Computed values

orthorhombic Cr<sub>4</sub>LiO<sub>8</sub>Sb (space group Imm2, #44) by PBEsol -> formation energy -1.86 eV/atom
orthorhombic AgCoCu<sub>3</sub> (space group Imm2, #44) by MACE-MPA-0 (machine-learned potential) -> formation energy 0.20 eV/atom